Calculated properties

| formula | space group | method | remark | result |
|---|---|---|---|---|
| ordered Ga<sub>0.5</sub>Al<sub>0.5</sub>P | R3m, rhombohedral | r²SCAN with HSE06 band edges | - | p-type pinning level above the valence band edge -0.30 eV; depth of the n-type pinning level below E<sub>C</sub> -0.45 eV |
| La<sub>2</sub>O<sub>6</sub>RhY | P2<sub>1</sub>/c, monoclinic | r²SCAN with HSE06 band edges | only lower bounds | p-type pinning level above the valence band edge -0.76 eV; depth of the n-type pinning level below E<sub>C</sub> 1.96 eV |
| Ba3MgTa2O9 | P-3m1 | r²SCAN with HSE06 band edges | - | p-type pinning level above the valence band edge 1.27 eV; depth of the n-type pinning level below E<sub>C</sub> -0.02 eV |
| Na2Mg2NiH6 | Pnma | r²SCAN with HSE06 band edges | only lower bounds | p-type pinning level above the valence band edge 0.37 eV |